Computed values

According to r2SCAN+U, orthorhombic zinc iron aluminum oxide (ZnFeAlO$_4$) (space group Imma) has a volume of 10.1 Å³/atom.
At the HSE06 + SOC level, holes in monoclinic silver zinc indium selenide (AgZnInSe$_3$) (space group Cm) shows a Seebeck coefficient at 900 K (doping 1e+18 per cm³) of 595 μV/K, a Seebeck coefficient at 900 K (doping 1e+19 per cm³) of 463 μV/K, a Seebeck coefficient at 900 K (doping 1e+20 per cm³) of 266 μV/K and a Seebeck coefficient at 900 K (doping 1e+21 per cm³) of 88 μV/K.
According to r2SCAN+U+rVV10, orthorhombic vanadium(III) oxide bromide (space group Pmmn) (temp. 300 K) has a lattice thermal conductivity of 10 W/(m K), an isotopically pure lattice thermal conductivity of 11 W/(m K), a lattice thermal conductivity in 100 nm grains of 7.0 W/(m K), a lattice thermal diffusivity of 5.4 mm²/s, an isochoric heat capacity of 1.93 MJ/(m³ K) and a heat capacity weighted anharmonic linewidth percent of frequency of 1.5.
According to r2SCAN+U, monoclinic barium molybdenum oxide (Ba$_3$Mo$_2$O$_8$) (space group C2) has an energy above hull of 73 meV/atom and a density of 5.53 g/cm³.
At the r2SCAN+rVV10 level, rhombohedral barium samarium indium sulfide (Ba$_3$SmInS$_6$) (space group R$\bar{3}$c) shows a rms displacement along one axis at 298 K (Ba) of 0.098 Å, a rms displacement along one axis at 298 K (Sm) of 0.087 Å, a rms displacement along one axis at 298 K (In) of 0.088 Å and a rms displacement along one axis at 298 K (S) of 0.098 Å.
According to DFT (r2SCAN), triclinic strontium diselenite (space group P$\bar{1}$) (temp. 300 K) has a frequency below which heat is carried in 100 nm grains (50%) of 38 cm-1 and a frequency below which heat is carried in 100 nm grains (90%) of 142 cm-1.
According to DFT (r2SCAN), orthorhombic lithium dysprosium oxide (LiDyO$_2$) (space group Pnma) has an isochoric specific heat at 298 K of 0.389 J/(g K).
According to DFT (r2SCAN), Ag4SnP10 (space group R3m) has a nearest neighbours (P–P) of 2.17 Å, a nearest neighbours (Ag–P) of 2.45 Å and a nearest neighbours (Sn–P) of 2.73 Å.
According to DFT (r2SCAN), Mg2Te2O7 (space group Cm) (at 300 K) has a median free path (heat carriers) of 16 nm, a median speed (heat carriers) of 2.7 km/s and a median lifetime (heat carriers) of 5.6 ps.
At the r2SCAN+rVV10 and r2SCAN level, chalcopyrite LiGaTe2 (space group I-42d) shows a strongest Raman line of 120 cm-1, a strongest Raman line percent of area of 48, a strongest Raman line efficiency of 2200 ×10⁻⁹ per cm per sr, a total Raman efficiency of 4700 ×10⁻⁹ per cm per sr and a mean electronic permittivity of 6.66.
According to r2SCAN + SOC, negative charge carriers (e⁻) in monoclinic AsSeI (space group P2$_1$/c) has a Seebeck coefficient at 600 K (doping 1e+18 per cm³) of -630 μV/K, a Seebeck coefficient at 600 K (doping 1e+19 per cm³) of -433 μV/K, a Seebeck coefficient at 600 K (doping 1e+20 per cm³) of -244 μV/K and a Seebeck coefficient at 600 K (doping 1e+21 per cm³) of -91 μV/K.
According to DFT (r2SCAN), rhombohedral lanthanum molybdenum nitride (LaMoN$_3$) (space group R3c) (temp. 300 K) has a lattice thermal conductivity within one 100 nm grain (a) of 4.2 W/(m K), a lattice thermal conductivity within one 100 nm grain (b) of 4.2 W/(m K) and a lattice thermal conductivity within one 100 nm grain (c) of 3.6 W/(m K).